First-principles data

Th solute at the Σ5(210)[001] STGB in fcc Ir, solute on the Ir site 1.2 Å away from the interface plane, boundary area of 0.83 nm² per solute atom / r2SCAN (remark: this method missed its lab check) / ΔE<sub>seg</sub> (bulk Ir substitutional reference, negative = exothermic segregation) -1.41 eV